1. gas-phase dissociation MnCp(CO)(CNMe)⁺ → MnCp(CNMe) + CO⁺, CNMe: methyl isocyanide: ωB97M-V//ωB97X-D3(BJ) (remark: not checked against measurements; a ground state's spin is unsure; spin-contaminated) 0 K dissociation energy 9.41 eV
2. gas-phase dissociation NiCl2(tmeda)⁺ → NiCl(tmeda) + Cl⁺, tmeda: tetramethylethylenediamine: ωB97M-V//ωB97X-D3(BJ) (remark: not checked against measurements; the double hybrid and the other functionals disagree; a ground state's spin is unsure) 0 K dissociation energy 8.24 eV
3. gas-phase dissociation BMe2(acac)⁺ → BMe2 + acac⁺ (rearranged), acac: acetylacetonato: ωB97M-V//ωB97X-D3(BJ) (remark: not checked against measurements) 0 K dissociation energy 5.93 eV
4. gas-phase dissociation Zr(tBu)(OMe)3⁻ → Zr(tBu)(OMe)2⁻ + OCH3: ωB97M-V//ωB97X-D3(BJ) (remark: not checked against measurements; the ion is at best metastable) 0 K dissociation energy 4.43 eV
5. gas-phase dissociation IrCp(vtms)⁻ (rearranged) → IrCp⁻ + SiMe3(vinyl), vtms: vinyltrimethylsilane: ωB97M-V//ωB97X-D3(BJ) (remark: not checked against measurements) 0 K dissociation energy 3.20 eV
6. gas-phase dissociation AlCl2(hmds)⁺ → AlCl2⁺ + hmds, hmds: bis(trimethylsilyl)amido: ωB97M-V//ωB97X-D3(BJ) (remark: not checked against measurements) 0 K dissociation energy 4.17 eV
7. gas-phase dissociation Sn(OH)(dmap)⁺ → Sn(OH) + dmap⁺ (rearranged), dmap: 1-dimethylamino-2-propoxo: ωB97M-V//ωB97X-D3(BJ) (remark: not checked against measurements) 0 K dissociation energy 0.64 eV
8. gas-phase dissociation Nb(SiMe3)F4⁻ → NbF4⁻ + SiMe3: ωB97M-V//ωB97X-D3(BJ) (remark: not checked against measurements) 0 K dissociation energy 2.20 eV
9. gas-phase dissociation La(NEtMe)2(OH)⁻ → La(NEtMe)(OH) + NEtMe⁻: ωB97M-V//ωB97X-D3(BJ) (remark: not checked against measurements) 0 K dissociation energy 3.13 eV
10. the gas-phase dissociation TaF4(NiPr2)⁺ → TaF3(NiPr2) + F⁺: ωB97M-V//ωB97X-D3(BJ) (remark: not checked against measurements; the ion is at best metastable) 0 K dissociation energy 15.01 eV
11. the gas-phase dissociation Ge(dmae)2⁺ → Ge(dmae) + dmae⁺ (rearranged), dmae: 2-dimethylaminoethoxo: ωB97M-V//ωB97X-D3(BJ) (remark: not checked against measurements) 0 K dissociation energy 2.33 eV
12. gas-phase dissociation MoCl4(thf)2⁻ → MoCl3(thf)2 + Cl⁻, thf: tetrahydrofuran: ωB97M-V//ωB97X-D3(BJ) (remark: not checked against measurements) 0 K dissociation energy 2.21 eV
13. gas-phase dissociation ScH(OiPr)2⁻ → Sc(OiPr)2 + H⁻: ωB97M-V//ωB97X-D3(BJ) (remark: not checked against measurements) 0 K dissociation energy 2.71 eV
14. gas-phase dissociation SeCl(OtBu)⁺ → SeCl + OtBu⁺ (rearranged): ωB97M-V//ωB97X-D3(BJ) (remark: not checked against measurements; the ion is at best metastable) 0 K dissociation energy -0.19 eV
15. gas-phase dissociation W(NtBu)2(NMe2)⁺ → W(NtBu)2 + NMe2⁺ (rearranged): ωB97M-V//ωB97X-D3(BJ) (remark: not checked against measurements; spin-contaminated) 0 K dissociation energy 3.03 eV
16. reaction Cr(CO)5(PF3)⁺(g) → Cr(CO)4(PF3)⁺(g) + CO(g): ωB97M-V//ωB97X-D3(BJ) (remark: not checked against measurements; far from the other functionals; the double hybrid and the other functionals disagree; a ground state's spin is unsure) 0 K dissociation energy 1.40 eV
17. the gas-phase dissociation TeH(OtBu)⁻ → Te(OtBu)⁻ + H: ωB97M-V//ωB97X-D3(BJ) (remark: not checked against measurements) 0 K dissociation energy 1.50 eV
18. formation of the WCl5⁻ product ion from gas-phase WCl5(NiPr2)⁻ by NiPr2 loss: ωB97M-V//ωB97X-D3(BJ) (remark: not checked against measurements; far from the other functionals) 0 K dissociation energy 2.04 eV
19. gas-phase dissociation PH2(hmds)⁺ → PH2 + hmds⁺ (rearranged), hmds: bis(trimethylsilyl)amido: ωB97M-V//ωB97X-D3(BJ) (remark: not checked against measurements) 0 K dissociation energy 1.46 eV
20. gas-phase dissociation Sc(tBu)Cl2⁺ (rearranged) → ScCl2 + tBu⁺: ωB97M-V//ωB97X-D3(BJ) (remark: not checked against measurements; unsure, as CCSD(T) disagrees) 0 K dissociation energy 1.54 eV
21. the gas-phase dissociation BMe2(tBu)⁺ → BMe(tBu) + CH3⁺: ωB97M-V//ωB97X-D3(BJ) (remark: not checked against measurements) 0 K dissociation energy 5.52 eV
22. gas-phase dissociation YCl3(py)⁺ → YCl2(py)⁺ (rearranged) + Cl, py: pyridine: ωB97M-V//ωB97X-D3(BJ) (remark: not checked against measurements) 0 K dissociation energy 1.25 eV
23. gas-phase dissociation Se(NH2)(OtBu)⁺ → Se(NH2)⁺ + OtBu: ωB97M-V//ωB97X-D3(BJ) (remark: not checked against measurements; spin-contaminated) 0 K dissociation energy 2.98 eV
24. gas-phase dissociation CrCp(NH2)⁻ → Cr(NH2)⁻ + Cp: ωB97M-V//ωB97X-D3(BJ) (remark: not checked against measurements) 0 K dissociation energy 3.14 eV